Calculated properties

Crystal; Space group; Functional; Wavenumber of the most intense infrared band [cm-1]; Highest infrared intensity among the vibrational modes [km/mol]; sum of IR intensities [km/mol]; max. polar LO freq. [cm-1]
CuMg3O4; Cmmm; r²SCAN and HSE06; 450; 1320; 4873; 733